DFT results

DFT-r2SCAN predicts that a neutral Pt vacancy (site 1 of 4) in Nb2Pt9Au [P4/mmm] (24-atom cell) has a mean density of states in a window of roughly ±0.4 eV centred on E_F of 0.497 states/eV per atom.